Computed values

Formula	Case	Theory	Remark	Log10 of the rate of crossing the barrier in s⁻¹ (from the gas at 1 Torr, per free site, 400 °C)	Log10 of the rate of crossing the barrier in s⁻¹ (from the gas at 1 Torr, per free site, 550 °C)	Log10 of the rate of crossing the barrier in s⁻¹ (from the gas at 1 Torr, per free site, 700 °C)	Log10 of the rate constant of crossing the barrier in s⁻¹ (from the adsorbed state, 400 °C)	Log10 of the rate constant of crossing the barrier in s⁻¹ (from the adsorbed state, 550 °C)	Log10 of the rate constant of crossing the barrier in s⁻¹ (from the adsorbed state, 700 °C)
(2×2) reconstruction of clean GaAs(111)B	reaction In(CH3)3(g) → In(CH3)2* + CH3* (dissociative adsorption) at two atoms of one trimer (bare As and bare As), periodic surface cell, 1.66 nm²	transition-state theory on r2SCAN+rVV10	this method missed its lab check on barriers	-4.7	-3.7	-3.0	3.3	5.0	6.1